DFT results

| Compound | Space group | Functional | Result | experimental value |
|---|---|---|---|---|
| AuPd6Zr | P4/mmm | r2SCAN meta-GGA | energy of formation -0.50 eV/atom | - |
| GdSeO4Cl | C2/m | r2SCAN meta-GGA | hole mass (along c) 0.54 m_e | - |
| MgSb6S8I4 | P-1 | r2SCAN+rVV10 | volume 28.3 Å³/atom | - |
| C5H3Ag2N3O5 | P21/c | r2SCAN+rVV10 shifted to the HSE06 gap | onset of direct absorption at 1 per μm 3.07 eV; calculated onset above band gap 0.04 eV; onset of direct absorption at 10 per μm 4.17 eV; direct absorption at 589 nm 0.00 per μm; efficiency of an ideal solar cell 0.5 μm thick by direct absorption 3.1 % | - |
| In2Cu2O5 | P2/c | r2SCAN meta-GGA | energy above hull 25 meV/atom; cohesive energy 4.32 eV/atom; density 6.76 g/cm³ | - |
| PbTlRbBr6 | P312 | r2SCAN+rVV10 | electron density of states mass 0.96 m_e; effective density of conduction states at 300 K 2.3e+19 per cm³; distance to the next conduction band 2.72 eV; hole mass 6.1 m_e; hole density of states mass 7.1 m_e; effective density of valence states at 300 K 4.7e+20 per cm³ | - |
| SnPuNa2S4 | P2/m | r2SCAN meta-GGA | states at the Fermi level 0.29 per eV per atom | - |
| Mg2RhPt3Si4 | P-4m2 | r2SCAN meta-GGA | absorption of a small sphere in water (400 to 700 nm) 18 μm²/μm³; absorption of a small sphere in water (700 to 1350 nm) 5.9 μm²/μm³ | - |
| FeLi5Si2O8 | C2 | HSE06 hybrid DFT | calculated least direct gap 4.02 eV | - |
| PdFe2Se4 | C2/m | r2SCAN meta-GGA | mean Bader charge (Fe) 1.00 e; mean Bader charge (Pd) 0.25 e; mean Bader charge (Se) -0.56 e | - |
| WK2F6 | C2/m | r2SCAN+U | mean electron mass 13.00 m_e | - |
| ScSrF5 | Immm | r2SCAN meta-GGA | r2SCAN gap without the coupling 7.26 eV | - |
| InCd2TlBr6 | C2/c | r2SCAN+rVV10 | mean Bader charge (Tl) 0.70 e; mean Bader charge (Cd) 1.06 e; mean Bader charge (In) 0.74 e; mean Bader charge (Br) -0.59 e | - |
| hcp Cd | - | r2SCAN meta-GGA | shear modulus 23.1 GPa; Young's modulus 59.8 GPa; Poisson ratio 0.29; density 8.44 g/cm³; hydrostatic bulk modulus 37.7 GPa; universal anisotropy index 2.1 | shear modulus 24.52 GPa (hcp (A3)), Young's modulus 49.9 GPa (isotropic), Poisson's ratio 0.3 (293 K, isotropic solid), density 8.65 g/cm³ (distorted hexagonal), bulk modulus 46.7 GPa (298 K, isothermal) |
| PuMgNa2S4 | P2/m | HSE06 hybrid DFT | calculated least direct gap 1.98 eV | - |
| Cr3PbS5 | C2/m | r2SCAN meta-GGA | mean Bader basin volume (Pb) 31.2 Å³; mean Bader basin volume (Cr) 9.6 Å³; mean Bader basin volume (S) 23.0 Å³ | - |
| Zn3Pt7 | C2/m | r2SCAN meta-GGA | energy of formation -0.41 eV/atom | - |
| C12H8O2N4 | C2/m | r2SCAN+rVV10 | shear modulus 6.9 GPa; Young's modulus 18.1 GPa; Poisson ratio 0.32; density 1.65 g/cm³; hydrostatic bulk modulus 14.9 GPa; universal anisotropy index 15 | - |
| CdCeFrSe3 | Cmcm | r2SCAN+rVV10 | largest spin moment within a sphere 1.02 μB; best other order less best altermagnet -0.5 meV per magnetic atom | - |
| Ba2Rh3 | P-3m1 | r2SCAN+rVV10 | states at the Fermi level 1.53 per eV per atom | - |
| PuCeK2O4 | P2/m | r2SCAN+U | energy of formation -2.89 eV/atom | - |
| TaYbSr2O6 | P21/c | r2SCAN meta-GGA | energy above hull 0.0 meV/atom; cohesive energy 6.44 eV/atom; density 7.51 g/cm³; formation energy with spin-orbit coupling -3.387 eV/atom | - |
| Rh6La2GeB | Pmmn | r2SCAN meta-GGA | field gradient Vzz (La) -3.94 ×10²¹ V/m²; field gradient's asymmetry (La) 0.86; quadrupole coupling size (La) 19.6 MHz; highest NQR line (La) 3.87 MHz; field gradient Vzz (Ge) 2.23 ×10²¹ V/m²; field gradient's asymmetry (Ge) 0.22 | - |
| Ni3Co3V2 | Pmmm | r2SCAN meta-GGA | states at the Fermi level 0.58 per eV per atom | - |
| AlInMgS4 | Imma | r2SCAN meta-GGA | field gradient Vzz (Mg) 0.41 ×10²¹ V/m²; field gradient's asymmetry (Mg) 0.24; quadrupole coupling size (Mg) 1.96 MHz; highest NQR line (Mg) 0.580 MHz; field gradient Vzz (In) -2.43 ×10²¹ V/m²; field gradient's asymmetry (In) 0.80 | - |
| K-struvite (KMgPO4·6H2O) | - | r2SCAN+rVV10 | energy above hull 0.0 meV/atom; cohesive energy 4.07 eV/atom; density 1.94 g/cm³ | - |
| Pd4HfMg2Sc | R-3m | r2SCAN meta-GGA | unscreened plasma energy of free electrons 6.01 eV; lowest plasmon 12.21 eV; plasmonic quality −ε1/ε2 at 633 nm 0.55; sunlight absorbed by an opaque piece 33 %; daylight through a 10 nm film 51 %; width of hyperbolic range 0.00 eV | - |
| Ag2SrSiSeS3 | P1 | r2SCAN shifted to the HSE06 gap | refractive index at long wavelengths 2.42; electronic permittivity 5.86; refractive index at 589 nm 2.57; birefringence at long wavelengths 0.163; birefringence at 589 nm 0.198; onset of direct absorption at 1 per μm 2.87 eV | - |
| MnSnO5P | P-1 | HSE06 hybrid DFT | calculated least direct gap 2.43 eV; calculated band gap with spin-orbit coupling 2.33 eV | - |
| C4H8N2O3 | P21/c | r2SCAN+rVV10 | hole mass (along b) 12 m_e; hole mass (at 4° from the normal to the ab plane) 14 m_e; hole mass (at 4° from a) 34 m_e | - |
| AlAu2La | Pnma | r2SCAN meta-GGA | states at the Fermi level per eV per atom of its element (La 5d) 0.96; states at the Fermi level per eV per atom of its element (La 4f) 0.10; states at the Fermi level per eV per atom of its element (Au 5d) 0.097; states at the Fermi level per eV per atom of its element (Al 3p) 0.64 | - |
| Zn4Au5Cu | P4/mmm | r2SCAN meta-GGA | energy of formation -0.19 eV/atom | - |